Computed values

MnRhAs2 (space group Pmn21) by r2SCAN with spin–orbit coupling → orbital moments (spins along a, Mn) 0.015 μB, orbital moments (spins along c, Mn) 0.018 μB
intermetallic Ni2RhZn (space group Cmmm) by r2SCAN with spin–orbit coupling → orbital moments (spins along b, Rh) 0.029 μB, orbital moments (spins along a, Rh) 0.021 μB
intermetallic Y2Co14Ga3 (space group R3m) by r2SCAN with spin–orbit coupling → orbital moments (spins along c, Ga) -0.002 μB, orbital moments (spins along a, Ga) -0.001 μB
intermetallic NbMnNiPt (space group Pmmm) by r2SCAN with spin–orbit coupling → orbital moments (spins along b, Nb) -0.005 μB, orbital moments (spins along b, Mn) 0.019 μB, orbital moments (spins along b, Pt) 0.010 μB, orbital moments (spins along c, Mn) 0.022 μB
intermetallic Fe2Ni3Pt (space group C2/m) by r2SCAN with spin–orbit coupling → orbital moments (spins along b, Pt) 0.093 μB, orbital moments (spins along [0.31 0 1], Pt) 0.085 μB
Cr2GeC (space group R-3m) by r2SCAN with spin–orbit coupling → orbital moments (spins along c, Cr) -0.014 μB, orbital moments (spins along c, Ge) 0.003 μB, orbital moments (spins along a, Cr) -0.007 μB, orbital moments (spins along a, Ge) -0.001 μB
intermetallic Sc4Co3Ir (space group Pmmm) by r2SCAN with spin–orbit coupling → orbital moments (spins along a, Ir) 0.016 μB, orbital moments (spins along [0 1 0.57], Ir) 0.022 μB
intermetallic Fe4Au (space group I4/m) by r2SCAN with spin–orbit coupling → orbital moments (spins along c, Fe) 0.048 μB, orbital moments (spins along a, Fe) 0.048 μB
intermetallic ScTi2Nb (space group P4/mmm) by r2SCAN with spin–orbit coupling → orbital moments (spins along c, Ti) -0.024 μB, orbital moments (spins along a, Ti) -0.020 μB
Rb2K2RhO4 (rubidium potassium rhodium oxide) (space group C2/m) by r2SCAN with spin–orbit coupling → orbital moments (spins along [1 −0.01 −0.80], Rh) -0.001 μB, orbital moments (spins along [1 −0.01 −0.80], O) 0.010 μB, orbital moments (spins along [−0.41 1 −0.83], Rh) 0.088 μB, orbital moments (spins along [−0.41 1 −0.83], O) 0.001 μB
FeRuP (iron ruthenium phosphide) (space group P4/nmm) by r2SCAN with spin–orbit coupling → orbital moments (spins along c, Fe) 0.040 μB, orbital moments (spins along c, Ru) 0.013 μB, orbital moments (spins along c, P) -0.002 μB, orbital moments (spins along a, Fe) 0.037 μB, orbital moments (spins along a, Ru) 0.019 μB, orbital moments (spins along a, P) 0.001 μB
intermetallic Y3ScFe8 (space group R3m) by r2SCAN with spin–orbit coupling → orbital moments (spins along c, Sc) -0.001 μB